{"formula": "InGaZnO₄ (amorphous, low density, 5.24 g/cm³)", "case": "O atom (bonded to 1 In, 2 Ga and 1 Zn; 3.27 Å from the defect) at interstitial H (charge -1; as H on metal; nearest metals Ga at 1.5 Å, Zn at 2.7 Å, Ga at 2.8 Å, Ga at 3.0 Å and In at 3.0 Å)", "xc": "r2SCAN meta-GGA", "remark": "not checked against measurements; a learned potential made the glass; usually not the lowest form at this charge; without the cell's charged background, about 0.2 eV higher per unit of positive charge; with the core hole its sign may differ", "initial-state O 1s binding-energy shift (relative to its element's mean in the defect-free film) [eV]": -0.15, "initial-state O 1s binding-energy shift (relative to the same atom without the defect) [eV]": 0.05}